Computed values

| Compound | Symmetry | Method | Remark | Result |
|---|---|---|---|---|
| Fe (110) coating on MoC (10−11) | - | r2SCAN+rVV10 | - | work of separation 4.33 J/m²; work of adhesion (at most twice the metal's surface energy) 4.33 J/m²; contact angle 58.3 degrees; spacing 2.02 Å |
| Ca/BAs (001) Schottky contact | - | r2SCAN with HSE06 band edges | this method failed a lab check: a barrier's change between two contacts on one III–V crystal; this method failed a lab check: a barrier's change between two nitrides or other such compounds on Si or Ge | electron barrier 1.17 eV; hole barrier 0.587 eV |
| LaZn (110) [Pm-3m] on a BP (110) [F-43m] substrate | - | r2SCAN+rVV10 with HSE06 band edges | this method failed a lab check: a barrier's change between two metals on one substrate | electron barrier 1.38 eV; hole barrier 0.570 eV |
| PbTiO3/NaSbO3 heterojunction, coherently strained to (001)-oriented NaTa0.5Sb0.5O3 | - | a dielectric-dependent hybrid + spin-orbit coupling | this method failed a lab check: barrier for electrons | electron barrier from the first layer into the second -0.853 eV |
| L12 Co3V | - | DFT (PBEsol) | - | net magnetic moment 0.0 μB/atom |
| GeSe (100) [Pnma] with a CaTe (100) [Fm-3m] overlayer | - | r2SCAN+rVV10 with HSE06 band edges | - | valence offset (film less substrate) -0.248 eV; conduction offset (film less substrate) 0.444 eV |
| P6/mmm NbAu2(10-10) on F-43m ZnS(110) | - | r2SCAN+rVV10 with HSE06 band edges | this method failed a lab check: a barrier's change between two metals on one substrate | electron barrier 1.33 eV; hole barrier 2.08 eV |
| P6322 CaTa4O11(10-12) on P63/mmc WS2(0001) | - | r2SCAN+rVV10 | - | work of separation 0.237 J/m²; shortest distance across 2.85 Å; interface dipole 0.706 eV |
| B4Hg3Ti3(0001) surface | P-3m1 | r2SCAN meta-GGA | - | work function 4.4 eV |
| YSi2 (10-11) [P6/mmm]/NaBr (100) [Fm-3m] | - | r2SCAN+rVV10 | this method failed a lab check: work of separation | work of separation 0.307 J/m² |
| NbN (10-10) [P-6m2]/CaS (100) [Fm-3m] | - | r2SCAN+rVV10 | - | shortest distance across 2.99 Å; interface dipole 0.538 eV |
| Ge/Si0.03125Ge0.96875 heterojunction, coherently strained to (001)-oriented Ge | - | HSE06 + spin-orbit coupling | - | electron barrier from the first layer into the second -0.00290 eV; hole barrier from the first layer into the second 0.0199 eV; calculated first layer's gap 0.716 eV; calculated second layer's gap 0.733 eV |